Computed values

* orthorhombic Ga₃Nb₁₂Si (Pmmm, no. 47): r2SCAN EFG Vzz (Si) -0.50 ×10²¹ V/m², quadrupole asymmetry parameter for silicon 0.47
* monoclinic VNa₂F₅ (C2/c, no. 15): r2SCAN+U EFG Vzz (Na) -0.61 ×10²¹ V/m², quadrupole asymmetry parameter for sodium 0.19, magnitude of CQ(Na) 1.54 MHz, highest NQR transition frequency for Na 0.775 MHz, EFG Vzz (V) -6.15 ×10²¹ V/m², quadrupole asymmetry parameter for vanadium 0.15
* orthorhombic Zn₂RhLa (Pmmn, no. 59): r2SCAN EFG Vzz (La) 11.8 ×10²¹ V/m², quadrupole asymmetry parameter for lanthanum 0.16, magnitude of CQ(La) 58.9 MHz, highest NQR transition frequency for La 12.6 MHz, EFG Vzz (Rh) 12.1 ×10²¹ V/m², quadrupole asymmetry parameter for rhodium 0.75
* tetragonal CoMgF₄ (I4₁md, no. 109): r2SCAN+U EFG Vzz (Mg) 0.57 ×10²¹ V/m², quadrupole asymmetry parameter for magnesium 0.64, magnitude of CQ(Mg) 2.76 MHz, highest NQR transition frequency for Mg 0.774 MHz, EFG Vzz (Co) -9.79 ×10²¹ V/m², quadrupole asymmetry parameter for cobalt 0.02
* monoclinic CaKPS₄ (P2₁/m, no. 11): r2SCAN+rVV10 EFG Vzz (K) 1.00 ×10²¹ V/m², quadrupole asymmetry parameter for potassium 0.55, magnitude of CQ(K) 1.46 MHz, highest NQR transition frequency for K 0.766 MHz, EFG Vzz (Ca) 1.69 ×10²¹ V/m², quadrupole asymmetry parameter for calcium 0.77
* orthorhombic SnCdAg₂Se₂S₂ (Fmm2, no. 42): r2SCAN+rVV10 EFG Vzz (Se) 27.6 ×10²¹ V/m², quadrupole asymmetry parameter for selenium 0.61, EFG Vzz (S) 10.6 ×10²¹ V/m², quadrupole asymmetry parameter for sulfur 0.27, magnitude of CQ(S) 17.8 MHz, highest NQR transition frequency for S 9.00 MHz
* monoclinic yttrium oxide fluoride (YOF) (P2₁/c, no. 14): r2SCAN EFG Vzz (F) -2.17 ×10²¹ V/m², quadrupole asymmetry parameter for fluorine 0.93
* monoclinic InTeO₃Br (P2₁/c, no. 14): r2SCAN+rVV10 EFG Vzz (Br) -21.0 ×10²¹ V/m², quadrupole asymmetry parameter for bromine 0.36, magnitude of CQ(Br) 157 MHz, highest NQR transition frequency for Br 80.0 MHz